Simulation summary

Mn3Co4Si (manganese cobalt silicide) (space group I4/mmm, tetragonal)
functional: DFT (PBEsol)
formation enthalpy: -0.23 eV atom⁻¹

CaAu4Sb2 (calcium gold antimonide) (space group R-3m, rhombohedral)
functional: BEEF-vdW
remark: doubtful: it includes the strain energy of another functional's geometry
formation enthalpy: -0.27 eV atom⁻¹

Cr-Pt-Cd compound CrPt2Cd (space group P4/mmm, tetragonal)
functional: DFT (LDA)
formation enthalpy: -0.27 eV atom⁻¹

Pb5S4Se (space group I4/m)
functional: PET-OMat-S (machine-learned potential)
formation enthalpy: -0.55 eV atom⁻¹

Co-Ga compound Co5Ga3 (space group Cmmm, orthorhombic)
functional: DFT (PBEsol)
formation enthalpy: -0.19 eV atom⁻¹

Fe-Pt-Pd compound FePt6Pd (space group I4/mmm, tetragonal)
functional: DFT (r2SCAN)
remark: doubtful: it includes the strain energy of another functional's geometry
formation enthalpy: -0.14 eV atom⁻¹

CrCo2PdN (chromium cobalt palladium nitride) (space group P4/mmm, tetragonal)
functional: DFT (r2SCAN)
formation enthalpy: -0.12 eV atom⁻¹

WMo2VO8 (space group P2/m)
functional: DFT (PBEsol)
formation enthalpy: -2.12 eV atom⁻¹

BaMnWO6 (barium manganese tungsten oxide) (space group P312, trigonal)
functional: DFT (PBEsol)
formation enthalpy: -2.37 eV atom⁻¹

Pb2MgHgS4 (lead magnesium mercury sulfide) (space group Pmm2, orthorhombic)
functional: DFT (PBEsol)
formation enthalpy: -0.61 eV atom⁻¹

Re-Fe compound Re5Fe3 (space group Cmmm, orthorhombic)
functional: hybrid DFT (HSE06)
remark: doubtful: it includes the strain energy of another functional's geometry
formation enthalpy: 0.71 eV atom⁻¹

RhFeP2 (rhodium iron phosphide) (space group P21/m, monoclinic)
functional: PET-OMat-S (machine-learned potential)
formation enthalpy: -0.64 eV atom⁻¹

LiCrSe2 (lithium chromium selenide) (space group P-3m1, trigonal)
functional: RPA@r2SCAN
remark: doubtful: it includes the strain energy of another functional's geometry
formation enthalpy: -1.06 eV atom⁻¹

Sc-Au-In-Ga compound Sc8Au6InGa (space group C2/m, monoclinic)
functional: DFT (r2SCAN)
formation enthalpy: -0.81 eV atom⁻¹

Cd3SbBr3 (space group Pm-3m, cubic)
functional: hybrid DFT (HSE06)
formation enthalpy: -0.60 eV atom⁻¹

Ti2N2Se (space group P63/mmc, hexagonal)
functional: RPA@r2SCAN
formation enthalpy: -1.32 eV atom⁻¹

CuIn3Sb2Te2 (space group P-4m2)
functional: PET-OMAD-S (machine-learned potential)
formation enthalpy: -0.14 eV atom⁻¹

WPBi (space group I4/mmm, tetragonal)
functional: DFT (LDA)
remark: doubtful: it includes the strain energy of another functional's geometry
formation enthalpy: -0.07 eV atom⁻¹

NbNaCs2OF5 (space group I4mm, tetragonal)
functional: SevenNet-0 (machine-learned potential)
formation enthalpy: -2.77 eV atom⁻¹

n-decane (C10H22)
functional: HSE06+D3(BJ)
formation enthalpy: -0.22 eV atom⁻¹

InAlBSb3 (space group Cc)
functional: DFT (PBEsol)
formation enthalpy: 0.18 eV atom⁻¹

In2Sc3Ga2P7 (indium scandium gallium phosphide) (space group I4mm, tetragonal)
functional: vdW-DF-C09
remark: doubtful: it includes the strain energy of another functional's geometry
formation enthalpy: -0.62 eV atom⁻¹

MgHg4S3Se2 (space group R3m)
functional: hybrid DFT (HSE06)
formation enthalpy: -0.52 eV atom⁻¹

RhFe7 (space group Fm-3m)
functional: MACE-MPA-0 (machine-learned potential)
formation enthalpy: 0.10 eV atom⁻¹

Mg-Sc-Hf compound MgScHf (space group I4mm, tetragonal)
functional: MS0
formation enthalpy: -0.01 eV atom⁻¹

Ca-Cu-Ga compound CaCu6Ga2 (space group P4/mmm, tetragonal)
functional: DFT (PBEsol)
formation enthalpy: -0.15 eV atom⁻¹

MoOF4 (space group C2/c, monoclinic)
functional: r2SCAN+rVV10
remark: doubtful: two programs disagree under rVV10
formation enthalpy: -2.63 eV atom⁻¹
observed: MoOF4 (P21/c): formation enthalpy -1380 kJ/mol (298 K)

HfVMo2N2 (space group Amm2)
functional: SCAN+rVV10
remark: doubtful: it includes the strain energy of another functional's geometry
formation enthalpy: -0.77 eV atom⁻¹

BiAsTe (space group Pnma, orthorhombic)
functional: PET-MAD-S 1.6 (machine-learned potential)
formation enthalpy: -0.07 eV atom⁻¹

LuCoC2 (lutetium cobalt carbide) (space group P4/nmm, tetragonal)
functional: r2SCAN+rVV10
formation enthalpy: -0.40 eV atom⁻¹

In2Ga4AlAs7 (indium gallium aluminum arsenide) (space group R3m, rhombohedral)
functional: DFT (PBEsol)
formation enthalpy: -0.27 eV atom⁻¹

MgGeZn2O4 (space group I-42m)
functional: MACE-MPA-0 (machine-learned potential)
formation enthalpy: -1.63 eV atom⁻¹